When MgCr5S8 [I-4m2] is calculated with PBEsol+DMFT, the largest local d moment surviving at long times in the paramagnet is 3.898 μB and the largest instantaneous d-shell magnetic moment is 4.039 μB.